DFT results

AgAl4InSe8 (No. 5), (100) slab, Se termination above AlSe and AgInAl2Se4, from the bulk band edges | DFT-HSE06 | electron affinity χ: 4.70 eV
Ba2SeTe (No. 166), (10-11) slab, half a layer of Te termination above Ba, from the bulk band edges | r2SCAN+rVV10 | electron affinity χ: 3.11 eV
F6MoNaRb2 (No. 225), (111) slab, half a layer of Na termination above RbF3, from the bulk band edges | DFT-HSE06 | electron affinity χ: -0.89 eV
MoS4Se4W3 (No. 187), (0001) slab, Se termination above W, from the bulk band edges | DFT-HSE06 | electron affinity χ: 4.14 eV
chalcopyrite GeSb2Zn, (101) slab, half a layer of Sb termination above Zn, Sb and Ge, from the bulk band edges | r2SCAN+rVV10 | electron affinity χ: 4.01 eV
CLa2N2O2 (No. 164), (0001) slab, O termination above La, from the bulk band edges | DFT-HSE06 | electron affinity χ: 0.96 eV
Ge2O6Zr (No. 15), (110) slab, GeO2 termination above O, from the bulk band edges | DFT-r2SCAN | electron affinity χ: 3.46 eV
AgInMg2S4 (No. 121), (001) slab, half a layer of Mg termination above 2 S, from the bulk band edges | DFT-HSE06 | electron affinity χ: 3.35 eV
V2Fe3Ge2 (R3m), (01-12) surface, ending in 2 V over 2 Fe, from the bulk band edges | DFT-r2SCAN | electron affinity χ: 3.46 eV
Ge7Si25 (No. 1), (02-3) slab, Ge2Si14 termination above Ge5Si11, from the bulk band edges | DFT-HSE06 | electron affinity χ: 4.14 eV
C18H6Ca3O12 (No. 148), (0001) slab, Ca termination above 3 O, from the bulk band edges | DFT-HSE06 | electron affinity χ: 3.84 eV
Ga2O4Sr (No. 14), (10-1) slab, half a layer of Sr termination above 2 O, from the bulk band edges | DFT-r2SCAN | electron affinity χ: 1.87 eV
ZnNi4O5 (Immm), (011) surface, ending in half a plane of Zn over O, from the bulk band edges | r2SCAN+U | electron affinity χ: 2.17 eV
Cu3Se2Te2V (No. 35), (021) slab, 3 Cu termination above Se, from the bulk band edges | DFT-r2SCAN | electron affinity χ: 4.84 eV
CuO3Sr2 (No. 71), (101) slab, Sr termination above O, from the bulk band edges | DFT-HSE06 (remark: The ionisation energy lies outside the usual range, so it may be wrong) | electron affinity χ: -0.50 eV
As4Cd2GeSi (No. 82), (001) slab, half a layer of As termination above CdGe, from the bulk band edges | DFT-HSE06 | electron affinity χ: 4.31 eV